DFT results

According to r²SCAN, the GaPtZr (112̄1) surface (P6̄2m) (alternate slab termination) has a surface energy of 1.75 J/m^2. According to HSE, Zr₂Rb₃I₆Br (C2/c) has a calculated band gap E_g of 1.01 eV. According to r²SCAN, GaMnN₂ (I4̄2d) has a volume per atom of 11.5 Å^3/atom. According to r²SCAN, the oxygen self-interstitial in CdRb₂O₂ (P2₁/c) has a binding energy E_b of one inserted O atom of 1.29 eV, a relaxation volume Ω_rel of an interstitial oxygen atom of 7.9 Å3 and a net spin moment change of the simulation cell after inserting one oxygen atom of 0.00 μB. At the BEEF-vdW, on RPBE's structures level, the Ga₂CdAg₃Te₆ (100) surface (Pm) (slab: large) (remark: relaxed again to a volume 11% larger than its try's) shows a BEEF-vdW adsorption energy of COOH of -0.42 eV, a BEEF-vdW adsorption energy of HCOO of -0.38 eV and a BEEF-vdW adsorption energy difference (COOH minus HCOO) of -0.04 eV. At the r²SCAN level, the AlRuFeV (113) surface (P4/nmm) (NM calculation) shows a surface energy of 3.33 J/m^2. At the r²SCAN level, Al₂Au₂Sr (P4/nmm) shows a volume per atom of 21.2 Å^3/atom. At the r²SCAN level, Ru2GaGe (Fm-3m) shows a bulk elastic modulus of 231 GPa. At the r²SCAN level, BeCa₁₆Ba₇Br₄₈ (P31m) shows a rigidity modulus of 7 GPa and a Young's modulus of 19 GPa. According to DD-r²SCANH with spin-orbit coupling, Y2ZnF8 (P21/c) has a calculated band gap E_g of 11.08 eV. At the HSEsol level, Al₇Ga₂As₉ (P6₃cm) shows an E_f of -0.57 eV per atom. According to HSE, TiZr₂Ba₃O₉ (P3̄m1) has a volume per atom of 14.0 Å^3/atom. According to r²SCAN+rVV10, BeWH4CO4 (P63mc) has a net magnetic moment μ of 0.00 Bohr magnetons per atom. According to HSE, PbCa₂F₆ (I4/mmm) has a calculated band gap E_g of 6.02 eV. At the r²SCAN level, CoNi4Al3 (Cmmm) shows a maximum on-site magnetic moment of 1.55 μB, a saturation magnetization of 0.00 T, an absolute value of the spin polarization at E_F of 0.00 % and an energy of the lowest non-ferromagnetic order relative to the ferromagnetic state of -69 meV per magnetic atom. At the r²SCAN+rVV10 level, Ca3CdZnAs2S2 (R-3m) shows a rigidity modulus of 39 GPa and a Young's modulus of 98 GPa.